Calculated properties

| formula | space group | theory | distance to the next valence band [eV] |
|---|---|---|---|
| CaCuScSe3 | P2_1/m | r2SCAN meta-GGA | 0.27 |
| CaAl2Si2-type BaCd2As2 | P-3m1 | r²SCAN+rVV10 | 0.00 |
| C12H14N10O | P-1 | r²SCAN+rVV10 | 0.00 |
| BaNdAgTe2Se | Cmcm | r²SCAN+rVV10 | 0.00 |
| Ac3Nb2N5S2 | I4/mmm | r2SCAN meta-GGA | 0.00 |
| Pt3TeS8 | R-3m | r²SCAN+rVV10 | 1.19 |
| Ag2ScInSe4 | I-4 | r²SCAN+rVV10 | 0.08 |
| Sr4Zn3F14 | P-62m | r2SCAN meta-GGA | 0.00 |
| TbDyO2Se | P3m1 | r2SCAN meta-GGA | 0.00 |
| Li5S2Cl | P2_1/c | r2SCAN meta-GGA | 0.05 |
| RbSrInCl6 | P-31c | r²SCAN+rVV10 | 0.00 |
| Fr5NbO4F2 | Amm2 | r²SCAN+rVV10 | 0.00 |